Formula, System, Method, E_mix (reference: Mo2S3Se and Mo2S3Te sheets of the same type) [meV per atom]
Mo4S6TeSe, sheet, Stillinger-Weber (force field), 1.341